Simulation summary

r2SCAN+rVV10//rev-vdW-DF2 run on surface reaction SiH2Cl2(ads) → SiHCl2(ads) + H(ads) on Co/Si-terminated CoSi(100) initially covered with CO at 3.4 per nm², 1.17 nm² cell (remark: the same calculation in rev-vdW-DF2 missed its lab check on clean surfaces' barriers; the slab's lower magnetic state isn't used; the clean surface's value is doubtful) finished: change in transition-state energy from the clean surface, with both energies relative to the gas = -0.10 eV
r2SCAN+rVV10//rev-vdW-DF2 run on reaction SiHCl3* → SiHCl2* + Cl* on Si-terminated IrSi(011) (axes b < a < c) precovered with 3.8 PF3 per nm², 1.57 nm² cell (remark: the same calculation in rev-vdW-DF2 missed its lab check on clean surfaces' barriers; a lower path, on which other bonds change too, may exist; the clean surface's value is doubtful) finished: change in transition-state energy from the clean surface, with both energies relative to the gas = 1.24 eV
RPBE//rev-vdW-DF2 run on reaction Ir(MeCp)(cod)* → Ir(MeCp)* + cod* on Ir(211) precovered with 7.7 NH per nm², 1.82 nm² cell, cod: 1,5-cyclooctadiene (remark: DFT didn't follow the whole path; it binds differently on the clean surface; the clean surface's value is doubtful) finished: change in transition-state energy from the clean surface, with both energies relative to the gas = 2.87 eV
rev-vdW-DF2 run on the reaction Ta(CH3)3Cl2* → Ta(CH2)(CH3)2Cl2* + H* on Si-terminated TaSi2(10-12) precovered with 13.8 H per nm², 1.53 nm² cell (remark: this method missed its lab check on clean surfaces' barriers; the surface itself rearranges; it binds differently on the clean surface) finished: change in transition-state energy from the clean surface, with both energies relative to the gas = 2.00 eV
r2SCAN+rVV10//rev-vdW-DF2 run on the reaction Si2Cl6* → 2 SiCl3* on Si-terminated NiSi2(111) precovered with 15.6 Ni per nm², 1.15 nm² cell (remark: the same calculation in rev-vdW-DF2 missed its lab check on clean surfaces' barriers; only an estimate, as no saddle converged; it binds differently on the clean surface; the clean surface's value is doubtful; further bonds break past the saddle) finished: change in transition-state energy from the clean surface, with both energies relative to the gas = -1.81 eV
RPBE//rev-vdW-DF2 run on Ti(CH3)Cl3* → Ti(CH3)Cl2* + Cl* on Si-terminated C54-TiSi2(111) with 17.6 Ti/nm² preadsorbed, 1.36 nm² cell (remark: the program warned about an electronic state; the clean surface's value is doubtful) finished: change in transition-state energy from the clean surface, with both energies relative to the gas = -4.57 eV
r2SCAN+rVV10//rev-vdW-DF2 run on reaction Ru(C6H6)(chd)* → Ru(C6H6)* + chd* on Ru(10-15) precovered with 1.2 chd per nm², 1.69 nm² cell, chd: 1,3-cyclohexadiene (remark: the same calculation in rev-vdW-DF2 missed its lab check on clean surfaces' barriers; DFT didn't follow the whole path; it binds differently on the clean surface) finished: change in transition-state energy from the clean surface, with both energies relative to the gas = 0.66 eV
rev-vdW-DF2 run on decomposition of SiH4* to SiH3* + H* over silicon-terminated Mo3Si(110) with preadsorbed fluorine (17.7 atoms/nm²), 1.35 nm² cell (remark: this method missed its lab check on clean surfaces' barriers; the barrier may be too high, as the path starts above the reactants' lowest state; the surface itself rearranges; the layer rearranges into a higher form than its reference, and a lower one may exist; it binds differently on the clean surface) finished: change in transition-state energy from the clean surface, with both energies relative to the gas = 3.28 eV